TaV2N3 in P-6m2 | PET-OMat-S (machine-learned potential) | elastic stiffness constant C44: 201.2 GPa
ScIn2AlO6 in R3 | SevenNet-l3i5 (machine-learned potential) | elastic stiffness constant C44: 70.94 GPa | Poisson's ratio (Hill): 0.315 | speed of sound (longitudinal, polycrystalline): 6.867 km s⁻¹ | speed of sound (shear waves, polycrystal): 3.572 km s⁻¹ | Debye temperature from elastic wave velocities: 524.6 K